DFT results

Mn2 supported on trimethylsilylated α-cristobalite SiO2(101) with OSiMe3 and OH surface densities of 2.4 and 2.4 nm⁻², respectively
functional: r2SCAN+rVV10
remark: this method missed its lab check; reactions weren't searched for, so a lower one may exist
energy of the configuration with broken surface bonds relative to the lowest-energy intact one: -1.47 eV